{"formula": "ZrV4W", "sg": "F-43m", "xc": "optB88-vdW", "density of states N(E) averaged over approximately E_F ± 0.2 eV [states/eV per atom]": 1.452}
{"formula": "Ta5Cu", "sg": "C2/m", "xc": "DFT (r2SCAN)", "mean distance d_avg of the 8 nearest atoms from the Cu site [Å]": 2.781}
{"formula": "NiIr5", "sg": "P-6m2", "xc": "DFT (PBEsol)", "basal-plane ρλ [10⁻¹⁶ Ω m²]": 5.116, "ρλ product along [001] [10⁻¹⁶ Ω m²]": 7.165, "ν_H": 0.316, "longitudinal sound velocity v_l (polycrystalline) [km s⁻¹]": 5.160, "transverse elastic wave velocity in the polycrystal [km s⁻¹]": 2.674, "Debye characteristic temperature from elastic data [K]": 373.4}
{"formula": "Rb2AuBr", "sg": "R-3m", "case": "on the lattice of Rb2AuCl", "xc": "DFT (r2SCAN)", "⟨d_NN⟩ [Å]": 3.387, "mean distance d_avg of the 6 nearest atoms from the Br site [Å]": 3.381}